[r²SCAN-L] NbPt2 (Fmmm): theoretical band gap = 0.00 eV
[SG4] Nb3SiC (Cmcm), N substituting for C, 1 in 6: density of states within about 0.4 eV of the Fermi level = 0.443 states/eV per atom
[DFT (LDA)] Ca2In8Sn (Cmmm), Hf_Ca, substitution level 1/6: density of states within about 0.4 eV of the Fermi level = 0.502 states/eV per atom
[DFT (PBEsol)] corundum-type Mg4Ta2O9 (P-3c1): electron effective mass = 1.11 electron masses
[DFT (PBEsol)] NiAl2O4 (Fd-3m), Ti_Al, substitution level 1/8: density of states within about 0.4 eV of the Fermi level = 0.444 states/eV per atom, spin polarisation near the Fermi level = -99.91 %, net spin moment of the cell = 7 μB, largest spin moment on one atom = 1.447 μB
[HISS] ZrSi2 (C2/c): density of states within about 0.4 eV of the Fermi level = 0.209 states/eV per atom
[WC] KTlO2 (R-3m), S_O, substitution level 1/26 (remark: doubtful: it includes the strain energy of another functional's geometry): substitution energy = 1.80 eV
[DFT (r2SCAN)] Zr2TiNbN4 (P-6m2), (11-20) surface plane, slab thickness = 4.6 Å: mean distance to the nearest neighbour = 2.027 Å, distance between the film's outermost nuclei = 3.015 Å, shortest distance between two atoms = 1.913 Å
[r²SCAN+D3(BJ)] LaI2 (Cm), neutral V_La, 36-site supercell: mean outward shift of the defect site's first shell of neighbours = 0.034 Å, largest shift of a host atom = 0.172 Å
[r²SCAN+D3(BJ)+SOC] WP2 (Cmc21), Li_W, substitution level 1/12 (remark: doubtful: it includes the strain energy of another functional's geometry): substitution energy = 1.46 eV
[HSE03] ZrTi3S4Se4, sheet (remark: doubtful: it includes the strain energy of another functional's geometry): energy of mixing from TiSSe and ZrSSe as such sheets = 19.14 meV/atom
[hybrid DFT (HSE06)] Co8PdS8 (I4/mmm): density of states within about 0.4 eV of the Fermi level = 0.356 states/eV per atom
[DFT (LDA)] SrIrRh2Ga4 (R-3m), Na_Sr, substitution level 1/4 (remark: doubtful: it includes the strain energy of another functional's geometry): substitution energy = 1.64 eV
[HSE06+D3] LaHCl2 (R3m), two-dimensional crystal, 3-layer: theoretical band gap = 5.78 eV
[rVV10] WMoSe2Te2 (Pmm2), Sb substituting for Te (next to 3 W), 1 in 8: substitution energy = 1.17 eV
[DFT (r2SCAN)] GaAlSb2 (Pca21), Si substituting for Ga, 1 in 8: lattice constant a = 7.534 Å, lattice constant b = 7.545 Å, lattice constant c = 7.538 Å, mean distance from the doped site to its 4 nearest neighbours = 2.681 Å, change in volume per atom = 0.097 %
[hybrid DFT (HSE06)] SrHOCl (P63mc), (11-20) surface plane, slab thickness = 8.2 Å: electron affinity = 1.31 eV
[DFT (PBEsol)] BaSr2CaMg4Co4Ga8 (I4/mmm): density of states within about 0.4 eV of the Fermi level = 0.559 states/eV per atom, highest zone-centre vibration of the computed cell = 399.0 cm⁻¹, energy of mixing from BaSrMg2Co2Ga4 and SrCaMg2Co2Ga4 in the P4/mmm structure = -7.609 meV/atom
[HSE12s] Pt2Ag3 (R-3m), (10-11) surface plane, slab thickness = 9.6 Å: theoretical band gap = 0.00 eV
[rev-vdW-DF2] MgPb4Se5 (C2/m), (110) surface plane, slab thickness = 12.0 Å: electron affinity = 3.70 eV
[DFT (PBEsol)] ordered Zr0.875Ti0.125N (P4/mmm), neutral B_i, 32-site supercell: density of states within about 0.4 eV of the Fermi level = 0.304 states/eV per atom
[r²SCAN+D3(BJ)] GeAsSe (C2/m), two-dimensional crystal, 1-layer: formation energy = -0.04 eV per atom
[SG4] KScO2 (P63/mmc), (11-20) surface plane, slab thickness = 6.4 Å: ionization energy = 3.36 eV
[DFT (PBEsol)] PtNi2Cu3 (P-6m2): theoretical band gap = 0.00 eV